{"compound": "orthorhombic Br4ClCs2ISn2", "space_group": "Amm2", "method": "DFT (LDA)", "mean atomic volume [Å³ per atom]": 37}